Within HSE06, a Ba6NO3F2(010) slab (space group #12) (5.9 Å film) (remark: doubtful: it includes the strain energy of another functional's geometry) is found to have a specific surface energy of 0.39 J/m^2.
A neutral In-on-As antisite (site 2 of 2) in In6P2As3Sb (space group P-4m2) (24-atom cell) was studied in TPSSh (remark: doubtful: a hybrid seldom loses a moment, so this one has probably kept a false state from its start), where its computed ε(lowest unoccupied) − ε(highest occupied) equals 0.000 eV, its total magnetization of the cell equals 0.000 μB and its largest on-site spin moment equals 0.000 μB.
Within OFR2, a neutral As-on-Ga antisite defect (AsGa) (site 3 of 6) in Ga6AlAs6Sb (space group #160) (42-atom cell, from the pure elements) (remark: doubtful: it includes the strain energy of another functional's geometry) is found to have a formation energy E_f of 2.13 eV.
An ultrathin sheet of HfSeTe (space group #11) (1 layer) was studied in HSEsol (remark: doubtful: this k-mesh is coarse for a metal), where its IP equals 5.26 eV.
Sc2Mo2Cr7Co (space group #35) (close pair) was studied in HSEsol, where its near-Fermi-level density of states (DOS, window half-width ≈ 0.4 eV) equals 0.592 states/eV per atom.
A neutral Mo-on-Li antisite defect (MoLi) (site 1 of 2) in LiMoS2 (space group #2) (32-atom cell) was studied in PBEsol, where its total magnetization of the cell equals 1 μB and its largest on-site spin moment equals 0.485 μB.
Within vdW-DF2, a CaAu2Al(100) slab (space group #62) (11.2 Å film) is found to have a near-Fermi-level density of states (DOS, window half-width ≈ 0.2 eV) of 0.481 states/eV per atom.
Within r2SCAN+D3(BJ), Hf2Nb2Se3STe4 (space group #1) is found to have an excess enthalpy over a mechanical mixture of Cm HfNbSe2Te2 and Cm HfNbS2Te2 of 4.064 meV/atom.
Within TM, O substituting for N in TiZrCN (space group R3m) (1 in 7) is found to have a near-Fermi-level density of states (DOS, window half-width ≈ 0.4 eV) of 0.304 states/eV per atom.
a CrB-type YGe(110) slab (15.8 Å film) was studied in r2SCAN+D3(BJ), where its WF equals 2.31 eV.
The neutral Sr vacancy (VSr) (8-fold site) in Sr2Au2Al (space group #12) (30-atom cell, from the pure elements) was studied in PBEsol, where its formation energy E_f equals 1.84 eV.
Within r2SCAN, an YScGe2(010) slab (space group #26) (16.7 Å film) is found to have a computed bandgap of 0.00 eV.
Within OFR2, a CdSn2Te3(100) slab (space group #139) (8.8 Å film) is found to have an IP of 4.57 eV.
Within HSE06, Ga-site Cd (CdGa) in Hf4ZnGa (space group #124) (1 in 4) is found to have a substitution energy of 1.96 eV.
Mo-site W (WMo) in A15 Mo3Ge (1 in 24) was studied in r2SCAN, where its substitution energy equals 0.43 eV.
Pt-site Be (BePt) in L12 PtCu3 (1 in 8) was studied in r2SCAN (remark: doubtful), where its near-Fermi-level density of states (DOS, window half-width ≈ 0.4 eV) equals 0.321 states/eV per atom.
a Ta5Au(100) slab (space group #65) (6.9 Å film) was studied in HSE06 (remark: doubtful: it includes the strain energy of another functional's geometry), where its specific surface energy equals 2.76 J/m^2.
NiPd3Cu8Si4 (space group #71) was studied in PET-OMat-S (machine-learned potential), where its volume equals 12.5 Å³/atom.
an Au2Ag7Ga2(110) slab (space group #12) (9.3 Å film) was studied in LDA (remark: doubtful: it includes the strain energy of another functional's geometry), where its specific surface energy equals 1.29 J/m^2.
MnCo2NiPt4 (space group #42) was studied in PBEsol, where its volume equals 13.2 Å³/atom.
a PdTl2Cl6(111) slab (space group #225) (11.2 Å film) was studied in PBEsol, where its specific surface energy equals 0.07 J/m^2.
The neutral Pb vacancy (VPb) (site 4 of 4) in Pb4Sn3S6Se (space group #8) (42-atom cell) was studied in r2SCAN, where its mean radial displacement of the defect's first coordination shell (positive outward) equals 0.152 Å and its maximum change in position of a host atom equals 0.266 Å.
V2Ru2Ga (space group #63) was studied in PBEsol, where its near-Fermi-level density of states (DOS, window half-width ≈ 0.2 eV) equals 0.506 states/eV per atom, its Hill-averaged shear modulus GH equals 110.1 GPa, its E_Hill equals 287.2 GPa, its νH equals 0.304, its polycrystalline longitudinal sound velocity equals 6.443 km/s and its aggregate shear-wave velocity VS equals 3.416 km/s.
Within r2SCAN, an Ag2CdSiS2Se2(110) slab (space group #42) (11.3 Å film) is found to have an electron affinity χ of 4.74 eV.